Computed values

BaScAgS2Se in Cmcm by rev-vdW-DF2 => minimum optical phonon frequency ω_min at the Γ point (imaginary modes negative) 42.89 cm^-1
AgF3 in P6322 by DFT (PBEsol) => minimum optical phonon frequency ω_min at the Γ point (imaginary modes negative) 109.6 cm^-1
Bi1 Sb1 Zr2 in #160 by r2SCAN meta-GGA => minimum optical phonon frequency ω_min at the Γ point (imaginary modes negative) 105.2 cm^-1
Ca1 Ni2 O7 Sn2 in #139 by r2SCAN meta-GGA (remark: not the ground state) => minimum optical phonon frequency ω_min at the Γ point (imaginary modes negative) -116.6 cm^-1
Cd1 Cu2 Sn1 Te4 in #121 by r2SCAN meta-GGA => minimum optical phonon frequency ω_min at the Γ point (imaginary modes negative) 44.22 cm^-1
Ga2 Hg1 Se2 Te2 in #5 by HSE06 hybrid DFT => minimum optical phonon frequency ω_min at the Γ point (imaginary modes negative) 40.56 cm^-1
Nb1 Pt2 in #227 by HSE12 => minimum optical phonon frequency ω_min at the Γ point (imaginary modes negative) -68.90 cm^-1
Pb2MnO3 in Immm by HSE06 hybrid DFT (remark: not the ground state) => minimum optical phonon frequency ω_min at the Γ point (imaginary modes negative) -116.9 cm^-1